Crystal  Space group  Method  Remark  Formation energy per atom [eV/atom]  experiment
Co4GeSi3  R3  PBE  -  -0.5  -
PbOS  P4/nmm  r²SCAN  doubtful: it includes the strain energy of another functional's geometry  -0.4  -
AuCu3Sn4  C2/m  r²SCAN  doubtful: it includes the strain energy of another functional's geometry  0.0  -
Nb₄CS₃  P3m1  r²SCAN  doubtful  -0.8  -
ZrGeSi2O8  C2  MS2  doubtful: it includes the strain energy of another functional's geometry  -2.5  -
CuInBr₄  P2/m  r2SCAN+D4  -  -0.9  -
PtCuTe₂  P4/mmm  PBE  doubtful: it includes the strain energy of another functional's geometry  -0.1  -
CaFe2S4  I41/amd  PBE  -  -0.6  -
ordered Mg₀.₇₅Zn₀.₂₅O  Pmm2  PBEsol  -  -2.4  -
Sn₄Ge₇Si  P3m1  LDA  -  0.1  -
ordered Ga₀.₅Sc₀.₅N  P4̄m2  PBE  -  -1.0  -
In2Ga2PSb3  R3m  r²SCAN  doubtful: it includes the strain energy of another functional's geometry  -0.2  -
Ta₃Si₅  Pmmm  PET-OMat-S (machine-learned potential)  -  -0.2  -
LN  C2/m  RPBE  doubtful: it includes the strain energy of another functional's geometry  -2.4  LiNbO3 (R3c): formation enthalpy -1338 kJ/mol
NaLaZr₂O₆  Pmm2  RPBE  doubtful: it includes the strain energy of another functional's geometry  -3.0  -
Mn₂Fe₃PdNi₄  P4mm  SevenNet-0 (machine-learned potential)  -  0.0  -